First-principles data

We ran Slack's formula on r2SCAN's elastic constants on Be₃SeS₂ (Cmc2₁) and found that its lattice thermal conductivity at 300 K by Slack's formula is 18.1 W/(m K).
We ran Slack's formula on r2SCAN's elastic constants on Zn2Be11S12 (C2) and found that its lattice thermal conductivity at 300 K by Slack's formula is 6.9 W/(m K).
When Be5PtTe6 (P42/mmc) is calculated with Slack's formula on r2SCAN's elastic constants, the lattice thermal conductivity at 300 K by Slack's formula is 2.0 W/(m K).
We ran Slack's formula on r2SCAN's elastic constants on Sn₄O₇ (P2/m) and found that its lattice thermal conductivity at 300 K by Slack's formula is 3.3 W/(m K).